Calculated properties

Task: estimate the HISS result for Cl6 Cs1 V1 (F-43m, cubic).
Answer: CBM effective mass 3.43 m0

Q: What does r2SCAN+rVV10 give for a neutral Co vacancy in CuCoNiO4 (Imma) (28-atom cell)?
A: The largest single-site spin moment (m_max) is 0.501 μB.

Task: estimate the WC result for the (110) surface of Na1 O1 (Cmce, orthorhombic) (10.7 Å thick film) (remark: doubtful: it includes the strain energy of another functional's geometry).
Answer: E_surf 0.54 J m-2

Q: What does DSH give for a neutral S-on-Te antisite defect (site 1 of 2) in S5 Se1 Te2 Zn8 (P3m1, trigonal) (cell size N_atoms = 64)?
A: The computed max. energy gap near E_F is 1.498 eV and the computed E_gap (HOMO-LUMO) is 1.498 eV.

Q: What does vdW-DF-cx give for Sc2 Te1 (I4/mmm, tetragonal)?
A: The DOS near E_F (about ±0.4 eV) is 0.952 states/eV per atom.

Task: estimate the HSE06+D3(BJ) result for Ge1 P1 (R-3m, rhombohedral) (remark: doubtful: it includes the strain energy of another functional's geometry).
Answer: heat of formation 0.02 eV atom⁻¹
Measurements on Ge1 P1 (C2/m) find a formation enthalpy of -21 kJ/mol (298.15 K).

Q: What does r2SCAN meta-GGA give for the (010) surface of F7 Sr1 Ta1 (P21/m, monoclinic) (14.4 Å thick film)?
A: The E_surf is 0.31 J m-2.

Task: estimate the PET-OMat-S (machine-learned potential) result for Au6 Ge1 Si1 Y4 (Fmm2, orthorhombic).
Answer: average volume per atom 21.2 Å3/atom

Q: What does DFT (PBEsol) give for Ta3In2Se6 (R32)?
A: The bulk modulus B_0 is 56 GPa.

Task: estimate the PET-OMAD-S (machine-learned potential) result for Al2 Ga3 N2 P3 (Cm, monoclinic).
Answer: heat of formation -0.50 eV atom⁻¹

Q: What does HSE06 hybrid DFT give for C1 Se1 Y2 (P63/mmc, hexagonal)?
A: The computed max. energy gap near E_F is 0.540 eV and the computed E_gap (HOMO-LUMO) is 0.540 eV.

Q: What does r2SCAN meta-GGA give for the (110) surface of La5As4S (I4/mmm) (9.1 Å film)?
A: The E_surf is 0.64 J m-2.

Task: estimate the MACE-MPA-0 (machine-learned potential) result for Al1 Cd1 Ga1 Ti1 (Pmm2, orthorhombic).
Answer: average volume per atom 16.9 Å3/atom

Q: What does r2SCAN+D3(BJ) give for a 2D sheet of Hf1 S1 Se1 (P21/m, monoclinic) (1 ML)?
A: The electron affinity is 4.97 eV.

Q: What does DFT (PBEsol) give for Ca8 O10 Pb1 Sn1 (P4, tetragonal)?
A: The heat of formation is -2.65 eV atom⁻¹.

Task: estimate the HSE06 hybrid DFT result for the (10-11) surface of RhPt4 (R-3m) (4.8 Å film).
Answer: work function φ 5.72 eV

Q: What does vdW-DF2 give for H replacing O in O1 Zr3 (P6322, hexagonal) (site fraction 1/6)?
A: The energy of substitution is 5.62 eV.

Task: estimate the HSE06 hybrid DFT result for Nb substituting for Mg in MgC2 (P42/mnm) (1 in 16).
Answer: energy of substitution 1.16 eV

Q: What does rSCAN give for vanadium replacing Cd in C1 Cd1 N2 (R-3m, rhombohedral) (with 25% vanadium)?
A: The total spin moment m_s of the cell is 3 μB and the largest single-site spin moment (m_max) is 2.313 μB.

Task: estimate the TM result for Nb substituting for Hf (site 1 of 3) in Hf3VS8 (P2/m) (1 in 6).
Answer: DOS near E_F (about ±0.4 eV) 0.356 states/eV per atom, spin polarisation of the electronic states near the Fermi level 55.24 %, total spin moment m_s of the cell 2.309 μB and largest single-site spin moment (m_max) 1.206 μB

Q: What does r2SCAN+rVV10 give for Ba2 Ge1 Sn1 (Amm2, orthorhombic) (remark: doubtful: it includes the strain energy of another functional's geometry)?
A: The heat of formation is -0.79 eV atom⁻¹.

Task: estimate the SevenNet-l3i5 (machine-learned potential) result for Al1 Hf1 N1 Ti2 (Cmcm, orthorhombic).
Answer: G_H 56.10 GPa, VRH Young's modulus 146.8 GPa, Poisson's ratio (Hill) 0.309, speed of sound (longitudinal, polycrystalline) 5.381 km s⁻¹, polycrystalline shear wave velocity 2.830 km s⁻¹ and θ_D from elastic constants 382.5 K

Task: estimate the DFT (PBEsol) result for a neutral Y interstitial in Ge1 P3 Te4 Y8 (R-3m, rhombohedral) (32-atom host supercell, chemical potentials taken from the elemental phases).
Answer: formation energy 4.14 eV

Q: What does DFT (PBEsol) give for the (10-10) surface of GaF3 (R-3c) (5.8 Å film)?
A: The VBM depth below vacuum is 9.83 eV.